rutile GeO₂ (space group P4₂/mnm), iron at the germanium position, spin state with total moment 3 μB for defect charge +1 and 2 μB for defect charge 0; HISS (remark: such values missed their lab check); photoluminescence linewidth at 0 K for recombination of a conduction-band electron with the defect in charge state +1: 0.53 eV
sixfold-coordinated site on the α-AlF₃ (011̄2) surface, reaction Al* + F* + Hdmae(g) → Al(dmae)* + HF(g) (dmae = 2-dimethylaminoethoxide) at a top Al atom (originally bonded to 6 F), in-plane supercell area: 1.92 nm2; rev-vdW-DF2//r2SCAN+rVV10 (remark: not checked against measurements); reaction energy of the ligand's uptake: -0.71 eV
amorphous ternary oxide containing indium and gallium in a mole ratio of 2 to 1, In atom (bonded to 5 O and 1 H; to 6 O without the defect; 2.07 Å from the defect) at an O vacancy holding one H (charge -1; as H on metal; the missing O was bonded to 4 In; nearest metals In at 2.1 Å, In at 2.2 Å, In at 2.3 Å, In at 2.4 Å and Ga at 2.7 Å); r2SCAN meta-GGA (remark: such values missed their lab check, which had only other elements; a learned potential made the glass; it may ionize in a larger cell; metals trap two of the electrons, and in HSE06 such forms are almost never as stable as charge +1; the sign means little, as η is near 1); C_Q(¹¹⁵In): 255 MHz; electric field gradient asymmetry parameter: 0.91
bare Si₀.₅Ge₀.₅(100) in the p(2×2) buckled-dimer reconstruction, F atom (in F3S; bonded to S; F-S 1.60 Å) of reacted SF6 (split into F3S (on Ge), F (on Ge) and 2 × F (on Si)), coverage 0.82 × 10¹⁴ cm⁻²; r2SCAN ΔSCF on r2SCAN+rVV10 geometries (remark: not checked against measurements; one random arrangement of the alloy; other products may be lower; less sure, as electrons probably drifted into a level that the hole pulls down); F 1s binding energy shift relative to F bonded to S in gas-phase SF₆: -3.83 eV; final-state relaxation contribution to the F 1s chemical shift from fluorine bonded to sulfur in the free SF₆ molecule: -3.05 eV
rhombohedral perovskite LaAlO₃, aluminum vacancy, spin state with total moment 0 μB for defect charge -1 and 1 μB for defect charge -2; HSE06 hybrid DFT (remark: one charge is never the lowest (negative U)); (−/2−) double acceptor level above the valence band: 1.26 eV; (−/2−) double acceptor level below the conduction band: 4.20 eV
CH₃* on Si-terminated NbSi₂(101̄2) precovered with 9.8 Si*/nm², periodic surface cell of 1.53 square nanometres; optB88-vdW//rev-vdW-DF2 (remark: the same calculation in rev-vdW-DF2 missed its lab check on clean surfaces); energy of adsorption (negative = exothermic): -2.77 eV; E_ads − E_ads(clean surface), positive if weaker: -0.29 eV
gas-phase conversion of Ta(OH)₃Br₂ to Ta(OH)₄Br via protonolysis by H₂O with release of HBr; r2SCAN-D4//ωB97X-D3(BJ) (remark: the same calculation in ωB97M-V missed its lab check on activation energies); relative enthalpy ΔH of the singlet TS in step 2 of 2 at 298 K (separated reactants as zero): -31.7 kJ mol⁻¹
baddeleyite-type HfO₂, barium at the hafnium position next to an oxygen vacancy, charge -1, spin 1/2, on the O site with 3 Hf at a mean 2.08 Å, about C1 symmetry, nucleus: Hf with 7 O at 2.03 to 2.26 Å, 3.5 Å from the atom with the most spin; DD-PBE0 on HSE06 geometries (remark: hardly checked against measurements for such a metal; the orbital term is left out, and may be large; the isotropic part lacks core polarization); A_iso(¹⁷⁷Hf): 18.3 MHz; ¹⁷⁷Hf dipolar HFC A_dip (A∥ = A_iso + 2A_dip): 0.75 MHz
Al vacancy near the interface of SiO₂ on the polar faces of Al₀.₂₅Ga₀.₇₅N, Al₀.₂₅Ga₀.₇₅N side of interface 1 (metal face (0001), against SiO₂), 5.8 Å deep, coordinated by 4 N; TASK (remark: one site in one model; not converged with the cell's size; an unsure charge correction; the same calculation in HSE06 missed its lab check); defect effective U parameter centered on charge state -2: 0.66 eV
HfO2/SiO2 on Si(001), Si atom (bonded to 3 Si at 2.34 to 2.40 Å and 1 Al at 2.38 Å; bonded to the added Al; 1.7 Å into the Si from the Si/SiO2 interface at the channel's upper face) at a Si dangling bond (backed by two Si and one O) with Al in place of the Si (charge 0; 0.7 Å into the Si from the Si/SiO2 interface at the channel's upper face) in a stack; PBEsol ΔSCF on HSE06 geometries (remark: atoms' shifts narrowly missed their lab check; one small model of the interface; the frozen core made Si's shifts 12% too large in test molecules); Si 2p core-level shift relative to the same atom in the defect-free structure: -0.23 eV; initial-state component of the Si 2p CLS vs. the same atom in the defect-free cell: -0.18 eV; final-state component of the Si 2p CLS vs. the same atom in the defect-free cell: -0.05 eV
TiAl (space group P4/mmm), L1₀, (111)[112̄] shear, other stresses relaxed; r2SCAN meta-GGA (remark: run without spin, though a magnetic state lies lower at the highest stress); shear stress (true) at 1.4% applied shear strain: 0.80 GPa; shear stress (true) at 3.5% applied shear strain: 1.89 GPa; shear stress (true) at 7% applied shear strain: 3.22 GPa; shear stress (true) at 10.5% applied shear strain: 4.20 GPa
h-BN (space group P63/mmc), Be on B's site next to a vacancy of N, at the measured lattice, charge -1, spin 1/2, about C2v symmetry, nucleus: B with 3 N at 1.40 to 1.46 Å, 2.59 Å from the atom with the most spin, mean of 2 alike; DD-PBE0 on HSE06 geometries; isotropic ¹¹B hyperfine coupling constant: 1.80 MHz; A_dip(¹¹B) (A∥ = A_iso + 2A_dip): 1.28 MHz; ¹¹B quadrupolar coupling constant C_Q: 3.68 MHz; local spin population from Voronoi analysis: 0.020 electrons